When a sheet of Zr2S3Se (on the lattice of Sn2S3Se) is calculated with r²SCAN+rVV10, the conduction-band effective mass is 0.50 m0.
We ran GGA-PBE on ordered Ga0.5Al1.5O3 (No. 148) ([11-20] axis strained uniaxially by -1%) and found that its conduction-band effective mass is 0.36 m0.
We ran r²SCAN on SnK2Cl6 (No. 225) (uniaxially strained by +2.4% along [110], zero transverse strain) and found that its conduction-band effective mass is 0.42 m0.
When Pd3Mg2O8 (No. 186) (strained +1.12% in shear between [1-100] and [0001]) is calculated with GGA-PBEsol (remark: doubtful: the k-points may have missed a band edge, or a crossing of bands), the conduction-band effective mass is 1.35 m0.
When InCaLiF6 (No. 163) is calculated with DFT-LDA, the conduction-band effective mass is 0.65 m0.
We ran GGA-PBEsol on SiO2 (No. 46) (+1.5% equibiaxial strain in (100)) and found that its conduction-band effective mass is 0.61 m0. In experiments on SiO2 (amorphous), the electron mass is 0.5 m_e (film, tunnelling effective mass, thermally grown thin oxide, Fowler-Nordheim tunnelling).
When Mg2CaSb2 (No. 164) is calculated with GLLB-SC, the conduction-band effective mass is 0.33 m0.
When Sn2Ge3SiN8 (No. 12) is calculated with AM05, the conduction-band effective mass is 0.19 m0.
When AlGaYN3 (No. 8) is calculated with GGA-PBEsol, the conduction-band effective mass is 0.62 m0.
We ran GLLB-SC on ordered CdS0.75Se0.25 (No. 156) (-1.5% biaxial strain parallel to (0001), zero out-of-plane strain) and found that its conduction-band effective mass is 0.15 m0.
We ran GGA-PBEsol on GeSiN2O (Cm) (-1.5% biaxial strain in the (001) plane, other dimensions held) and found that its conduction-band effective mass is 0.45 m0.
We ran r²SCAN on Al2O3 (No. 148) and found that its conduction-band effective mass is 0.40 m0.
We ran vdW-DF-C09 on Sn3HfO8 (No. 47) and found that its conduction-band effective mass is 0.24 m0.
When Ag5LaBa2Te6 (No. 12) is calculated with MS2, the conduction-band effective mass is 0.53 m0.
When InKBrI (No. 160) (at 1.5 gigapascals) is calculated with GGA-PBE, the conduction-band effective mass is 0.40 m0.
When AlB3P4 (No. 44) is calculated with r²SCAN, the conduction-band effective mass is 0.25 m0.
When PtRbCsCl6 (No. 216) (at 2 gigapascals) is calculated with GGA-PBEsol, the conduction-band effective mass is 0.61 m0.
We ran PBE+D3(BJ) on AsPN2Cl4 (No. 8) ([010] axis strained uniaxially by +4.5%) (remark: doubtful) and found that its conduction-band effective mass is 3.42 m0.
When CaB2PtO6 (No. 148) is calculated with GGA-PBE (remark: doubtful), the conduction-band effective mass is 2.83 m0.
When HgZn3S4 (P3m1) (+1.5% biaxial strain in the (0001) plane) is calculated with PW91, the conduction-band effective mass is 0.12 m0.
When ZnCd5S5Se (No. 157) is calculated with rSCAN, the conduction-band effective mass is 0.15 m0.
We ran PBE+D3 on ordered Rb0.5Li0.5S (No. 156) and found that its conduction-band effective mass is 0.69 m0.
When inverse spinel Ga2MgO4 (No. 74) ([001] axis strained uniaxially by +1.5%) is calculated with GGA-PBEsol (remark: doubtful: the differences between the cells may be largely numerical noise or rounding), the conduction-band effective mass is 0.25 m0.
When GeBi4Te7 (No. 164) is calculated with r²SCAN, the conduction-band effective mass is 0.13 m0. In the lab, it shows an electron mass of 0.27 m_e (conductivity mass, strongly degenerate n-type, reflectivity).
We ran rSCAN on a 2D form of SnO (uniaxially strained in-plane by +4%, normal to a shortest lattice vector, remaining dimensions unchanged) (remark: doubtful: it relaxed to a cell whose proportions differ from the given one's by over 8%) and found that its conduction-band effective mass is 0.55 m0.
We ran GGA-PBE on WHfAg2S6 (No. 146) (remark: doubtful: the gap is so narrow that the bands may be inverted) and found that its conduction-band effective mass is 0.52 m0.
We ran GGA-PBE on GeSnO3 (No. 38) and found that its conduction-band effective mass is 0.36 m0.
We ran r²SCAN+rVV10 on Na3V6N11 (P4bm) (at 5 GPa) and found that its conduction-band effective mass is 1.62 m0.
We ran LAK on Ti2YKO6 (No. 38) and found that its conduction-band effective mass is 1.06 m0.
When LuAlHfO5 (Amm2) is calculated with mBJ, the conduction-band effective mass is 0.68 m0.
When ZrO2 (P42/nmc) (+3% uniaxial strain along [110]) is calculated with DFT-LDA, the conduction-band effective mass is 0.73 m0.
When Hf2Sn2S7Se (No. 156) is calculated with DFT-LDA, the conduction-band effective mass is 0.42 m0.